We ran DD-PBE0 on r2SCAN+rVV10 geometries on Zr-substituted perovskite CaTiO₃ (6 Zr on Ti sites per 8 formula units) (stress-free P21 structure, one SQS configuration) (remark: not checked against measurements) and found that its theoretical band gap is 5.24 eV. We ran rev-vdW-DF2 on r2SCAN+rVV10 geometries on W on free-standing graphene with a quadruple vacancy formed by removing one C and its three nearest neighbours (remark: the same calculation in r2SCAN+rVV10 missed its lab check) and found that its binding energy (at its deepest site, against the free atom, positive if bound) is 6.54 eV and its energy relative to an adatom on the pristine sheet (at its deepest site) is -5.86 eV. When the reaction [C2H5S]* + HfCp(NMe2)3 → NMe2* + [C2H5S]Hf(C5H5)(NMe2)2 (HfCp(NMe2)3 = (cyclopentadienyl)tris(dimethylamido)hafnium) at a full inhibitor layer of ethanethiol (bound by EtSH → C2H5S* + ½ H2; 6.1 per nm²), less one molecule per cell, on bare W(110) (1.48 nm² cell) is calculated with r2SCAN+rVV10 (remark: not checked against measurements; from a constrained structure, not a true saddle), the transition-state energy (relative to the separated reactants) is 1.85 eV and the activation barrier (from the adsorbed state) is 2.46 eV. We ran r²SCAN on a Zn atom (bonded to 4 O at 1.92 to 2.04 Å) in reduced-density amorphous InGaZnO₄ (ρ = 4.75 g cm⁻³) (undefected host, quenched structure no. 1) (remark: such values missed their lab check; a learned potential made the glass) and found that its quadrupole coupling C_Q of ⁶⁷Zn is 23.1 MHz and its field-gradient asymmetry η is 0.41. We ran optB88-vdW//rev-vdW-DF2 on the reaction CCHCH₂CO* + O* → CCHCHCO* + OH* on the Ru(0001) surface (remark: the same calculation in rev-vdW-DF2 missed its lab check) and found that its activation barrier from the separately adsorbed reactants is 1.31 eV. We ran RPBE + defect scattering theory on off-center Cl on Ni's site in Ni2Al3 (P-3m1) (remark: not checked against measurements) and found that its residual resistivity in the dilute limit (averaged over directions) is 28.7 μΩ cm per at.%. We ran r2SCAN+rVV10 on a neutral N atom on Si's site in Si(110)-H surface (slab model with a 1.25 nm² lateral cell) (remark: includes a rearrangement of the surface) and found that its mean length of the N atom's bonds to the host (in the top atomic layer) is 1.95 Å, its mean length of the N atom's bonds to the host (in the second atomic layer) is 1.98 Å, its mean length of the N atom's bonds to the host (in the third atomic layer) is 1.84 Å and its mean length of the N atom's bonds to the host (in the fourth atomic layer) is 1.85 Å. When a Cl atom (bonded to Mo; accepting an H bond from O) of intact adsorbed MoOCl4 on hydroxyl-terminated α-Al₂O₃(0001) at a bridging OH coverage of 15.3 nm⁻² (coverage = 0.73/nm2) is calculated with r2SCAN on r2SCAN+rVV10 geometries (remark: a bond of the surface opens; less sure, as electrons probably drifted into a level that the hole pulls down), the Bader charge of Cl (with the core hole, counting its charge) is 0.04 e and the adsorbate's gain of Bader electrons with the core hole (which overstates the charge transfer) is 0.20. When a w-Al₀.₆₇Sc₀.₃₃N(0001) capacitor (W(110) electrodes, shorted, V = 0) (6-cation-layer monodomain film, minority cations ordered in zigzag chains, sharp interfaces, bcc W electrodes strained to the film lattice) is calculated with r2SCAN+rVV10 (remark: this method missed its lab check; the film is so thin that its interfaces distort its middle; includes any change in the interface's bonding), the change in the electron barrier on polarization switching (pointing away from the electrode minus toward it) is -0.62 eV, the change in the electron barrier on polarization switching (pointing away from the electrode minus toward it, scaled to a thick film) is -0.58 eV and the effective screening length is -0.024 Å. We ran LC-ωPBE-D3(BJ)/SMD//B3LYP-D4 on Ge(OH)₂F–OGe(OH)₃ + H₃O⁺(aq) (Ge–O acid hydrolysis, GeO₂ cluster model) (3 additional explicit water molecules, 1 M etchant, associative mechanism) (remark: this method missed its lab check; probably too high, as the hydronium must stay beside the bond) and found that its Gibbs energy of the reactant complex relative to the separated reactants (25 °C) is 27.7 kJ/mol, its Gibbs energy of the first transition state relative to the separated reactants (Ge-O forms, 25 °C) is 47.4 kJ/mol, its Gibbs energy of the first intermediate relative to the separated reactants (adduct, 25 °C) is 27.5 kJ/mol, its Gibbs energy of the second transition state relative to the separated reactants (H transfer, 25 °C) is 40.7 kJ/mol, its Gibbs energy of the second intermediate relative to the separated reactants (adduct, 25 °C) is 38.8 kJ/mol and its Gibbs energy of the third intermediate relative to the separated reactants (adduct, 25 °C) is 35.3 kJ/mol. We ran optB88-vdW//rev-vdW-DF2 on the reaction SiF2* → SiF* + F* on Si-terminated C49-TiSi2(021) (axes a < c < b) (remark: the same calculation in rev-vdW-DF2 missed its lab check) and found that its activation barrier from the adsorbed reactant is 0.84 eV and its energy of the transition state relative to the gas-phase reactant is -1.02 eV. We ran PBEsol ΔSCF on r2SCAN+rVV10 geometries on a C atom (in C12H31MoN4; bonded to N and 3 C; C-N 1.48 Å, C-C 1.52 to 1.53 Å) of the adsorbed product of the step O-H* + Mo(NtBu)2(NMe2)2 → O-Mo(NtBu)(NHtBu)(NMe2)2* on α-cristobalite SiO₂ (101) with silanol number αOH = 4.9 nm⁻² (single silanols) (coverage = 0.61/nm2) (remark: not checked against measurements; the product may have lower forms) and found that its core-level C 1s binding-energy shift (relative to C bonded to N and 3 C in gaseous Mo(NtBu)2(NMe2)2) is 0.05 eV.